With optB88-vdW, we obtain for orthorhombic palladium diselenide a ΔH$_f$ of -0.3 eV per atom.